First-principles data

third transition state in the aqueous cleavage of the Si-O bond of Si(CH2Cl)(OH)2-OSiH3 (a cluster model of a low-k film or a silane's monolayer) by HF, 3 further explicit waters, etchant at 1 mol/L, associative path; at this point: Si-O breaks by B3LYP-D4/C-PCM → Si(central)–O(leaving) bond length 2.286 Å, unsigned wavenumber of the imaginary mode 100 1/cm
amorphous InGaZnO4 with an O vacancy, quenched at a rate of 270 K/ps, mean over 4 sites with 1 In + 1 Ga + 2 Zn around the O site, Fermi level at the conduction band minimum, against ½O2 by HSE (remark: a learned potential made the glass; not checked against measurements) → E_f (q = +2) 3.59 eV
zinc-blende Si0.5Ge0.5, Pt incorporated on the Si sublattice (Pt_Si), alloy with ordered site occupancy, spin-only moment 2 μ_B at charge state 0, 1 μ_B at charge state -1 by HSE06 + one-dimensional multiphonon theory (remark: the same atoms are lower as another defect; the spin is unsure; from an extrapolated curve; such values missed their lab check badly, and real capture can be far faster) → electron capture cross-section σn at 300 K via direct multiphonon emission, defect charge q = 0 before capture 1.6e-17 cm², electron capture cross-section σn at 150 K via direct multiphonon emission, defect charge q = 0 before capture 6.1e-19 cm², electron capture cross-section σn at 450 K via direct multiphonon emission, defect charge q = 0 before capture 5.4e-17 cm², nonradiative electron capture coefficient at 300 K, direct multiphonon emission, for a center initially in charge state 0 3.2e-10 cm³/s, activation energy of the electron capture cross-section near 300 K, charge state 0 0.10 eV
elemental silicon-I, W interstitial defect (W_i), uncharged defects, concentration 1×10^20 cm^-3 by r2SCAN + T-matrix and Boltzmann transport (remark: this method missed its lab check) → lattice thermal conductivity reduction at 300 K 72 %, extra thermal resistivity at T = 300 K 15 m K/kW
hafnium(IV) silicate (No. 141), Mo incorporated on the Si sublattice (Mo_Si), using elemental reference phases for the atomic chemical potentials by r2SCAN with HSE06 band edges (remark: not checked against measurements) → formation energy for EF in the middle of the band gap 5.62 eV, energetically most favorable charge state, Fermi level halfway between VBM and CBM 1 e
a-In-Zn-O (cation ratio In:Zn = 1:1), O atom (bonded to 2 In and 2 Zn; 3.74 Å from the defect) at interstitial H (charge -1; as a hydroxyl; nearest metals In at 2.6 Å, In at 2.7 Å, In at 2.7 Å, Zn at 2.9 Å and Zn at 3.1 Å) by HSE06 on r2SCAN geometries (remark: such values missed their lab check; a learned potential made the glass; metals trap two of the electrons, and in HSE06 such forms are almost never as stable as charge +1; includes a lasting rearrangement of the glass) → ¹⁷O C_Q 2.34 MHz
HNEt2 adsorbed on α-cristobalite SiO2(101) with 4.9 single silanols per nm², coverage 0.61 per nm², intact by r2SCAN+rVV10 (remark: at best metastable, as a reacted form is lower in r2SCAN+rVV10) → deformation energy of the substrate 0.24 eV, adsorbate deformation energy 0.01 eV, interaction energy of the deformed adsorbate and surface -1.22 eV, dispersion component of the adsorption energy from the nonlocal correlation functional -0.30 eV
bare ruthenium(0001), MoO2Cl2 adsorbed on a full inhibitor layer of butanethiol (bound by BuSH → C4H9S* + ½ H2; 5.7 per nm²), 10 Pa gas pressure, 1.57 nm² cell by transition-state theory on rev-vdW-DF2//r2SCAN+rVV10 (remark: not checked against measurements; it binds more strongly between the inhibitors; rates may be too high at low temperature; with estimated vibrations) → log10(equilibrium coverage) of the molecularly adsorbed species at 400 °C, as a fraction of sites and with reactions neglected -9.1
a C dangling bond (backed by three Si, a C adatom over a second-layer C) with added H near the interface of SiO2 on the polar faces of 4H-SiC (model 2), 0.4 Å into the amorphous SiO2 from interface 1, the Si face, (0001), of 4H-SiC against SiO2 by HISS (remark: one site in one model; a lower structure may be missing; the same calculation in HSE06 missed its lab check) → passivation energy (negative if exothermic) relative to molecular H2, for EF at the 4H-SiC mid-gap -1.40 eV
polar orthorhombic (Pca21) HfO2 with Si on 6.25% of the cation sites, clamped to the polar phase's (001) plane at +1% biaxial strain, in its own lowest orientation, one quasi-random Hf30Si2O64 cell by r2SCAN+rVV10 → mean net Bader charge of Si 3.30 e, mean net Bader charge of Hf 2.73 e, mean net Bader charge of O -1.38 e
Sc + Bi system (two neutral atoms in free space), lowest-lying electronic state obtained by scalar-relativistic r2SCAN → energy spacing of the two most stable electronic configurations identified at an interatomic distance of 1.2 Å 0.81 eV, energy spacing of the two most stable electronic configurations identified at an interatomic distance of 1.3 Å 0.18 eV, energy spacing of the two most stable electronic configurations identified at an interatomic distance of 1.4 Å 0.51 eV, energy spacing of the two most stable electronic configurations identified at an interatomic distance of 1.5 Å 0.53 eV, energy spacing of the two most stable electronic configurations identified at an interatomic distance of 1.6 Å 0.19 eV, energy spacing of the two most stable electronic configurations identified at an interatomic distance of 1.8 Å 0.08 eV
gaseous MgCpBr by PBE0-D3(BJ) → d_Mg-C (central atom-ligand bond) 2.293 Å, d_Mg-Br (central atom-ligand bond) 2.336 Å, intrinsic atomic orbital partial charge on the central magnesium 1.65 e, Bader charge of the central Mg atom 1.68 e